Calculated properties

The Cr$_{Si}$ defect in 4H-CSi (4H polytype, charge +1, spin 1/2, on the hexagonal site of Si, about C1 symmetry, nucleus: C with 1 Cr at 1.89 Å and 3 Si at 1.91 Å, 1.89 Å from the atom with the most spin) was studied in DD-PBE0 on HSE06 geometries, where its A$_{iso}$(¹³C) equals -22.9 MHz, its b(¹³C) (where A∥ = a + 2b) equals 3.02 MHz and its atomic spin population (Voronoi partitioning) equals -0.038 electrons.